Computed values

## cassiterite (tin dioxide), aluminum atom occupying a tin lattice site, neutral, 1 unpaired electron, 1e20 defects/cm³, averaged over directions
r2SCAN + T-matrix and Boltzmann transport results
remark: this method missed its lab check; leaves out scattering by the defect's spin or reorientation; sensitive to a small gap between the defect's levels
lattice thermal conductivity at 200 K: 46.2 W/(m K)
lattice thermal conductivity at 400 K: 24.8 W/(m K)
lattice thermal conductivity at 600 K: 17.1 W/(m K)